Q: What does DFT-HSE06 give for the B(Ga)–Ca(Ga) center in hexagonal gallium nitride (charge 0, spin 1/2, about Cs symmetry, nucleus: Ga with 4 N at 1.93 to 1.96 Å, 1.96 Å from the atom with the most spin) (remark: the isotropic part lacks core polarization)?
A: The isotropic ⁶⁹Ga hyperfine coupling a is -94.2 MHz and the axial ⁶⁹Ga hyperfine coupling b (A∥ = a + 2b) is 3.01 MHz.